## Nb3S6Sn (P6322, #182)
PBE results
atomic volume: 22 Å³/atom

## MgCdW3N6 (R3)
PBE results
atomic volume: 12 Å³/atom

## N2RbV (I-42d, #122)
r2SCAN results
atomic volume: 17 Å³/atom

## Nb2V2O7F5 (P1)
r2SCAN+rVV10 results
atomic volume: 17 Å³/atom